First-principles data

Q: What does ωB97M-V/C-PCM//B3LYP-D4 with no outer waters give for the reaction of [Cu(H<sub>2</sub>O)<sub>4</sub>]⁺ with HS⁻ in water yielding dissolved [Cu(HS)(H<sub>2</sub>O)] plus 3 H<sub>2</sub>O (ligand, in any protonation state: sulfide) (remark: the same calculation in ωB97M-V/SMD missed its lab check)?
A: The log stability constant (log₁₀ K) at 25 °C is 15.6.

Task: estimate the LAK on r²SCAN geometries result for a Zn atom (bonded to 4 O; 3.44 Å from the defect) at an O vacancy holding one H (charge +1; as H on metal; the missing O was bonded to 3 Ga and 1 Zn; nearest metals Ga at 1.8 Å, Ga at 2.2 Å, Ga at 2.3 Å, Zn at 2.3 Å and Ga at 2.9 Å) in amorphous In-Ga-Zn-O (In:Ga:Zn = 1:3:2) (remark: such values missed their lab check; a learned potential made the glass).
Answer: C_Q (e²qQ/h) of ⁶⁷Zn 43.9 MHz

Task: estimate the LAK on r²SCAN geometries result for a Ga atom (neighbours O at 1.82, 1.85, 1.90 and 1.92 Å; nearest metal Zn at 2.82 Å; 4.59 Å from the defect) at an O vacancy holding one H (charge 0; as H on metal; the missing O was bonded to 4 Zn; nearest metals Zn at 1.9 Å, Zn at 1.9 Å, Zn at 1.9 Å, Zn at 2.7 Å and Zn at 2.9 Å) in amorphous Ga-Zn oxide (Ga:Zn = 1:5) (remark: not checked against measurements; a learned potential made the glass; it may ionize in a larger cell; the isotropic part lacks core polarization; this form is never the stable one in HSE06).
Answer: ⁶⁹Ga isotropic hyperfine coupling constant 47.5 MHz, ⁶⁹Ga principal hyperfine coupling (smallest in magnitude) 45.8 MHz, intermediate-magnitude ⁶⁹Ga A-tensor principal component 46.0 MHz and principal ⁶⁹Ga hyperfine coupling constant of largest magnitude 50.5 MHz

Task: estimate the RPBE//r²SCAN+rVV10 result for the reaction O(surface) + F2(g) → 2 F(surface) + 1/2 O2(g) on fluorinated rutile SnO<sub>2</sub>(110) slab (initially 4.7 terminal F nm⁻² and 4.7 μ-F nm⁻²) with 0.8 O nm⁻² exchanged for 2 F each (1.29 nm² cell) (remark: not checked against measurements; a rebuilt layer, which a real surface needn't reach; sensitive to the slab's thickness).
Answer: average ΔE of reaction over the coverage range from zero to the present coverage -3.22 eV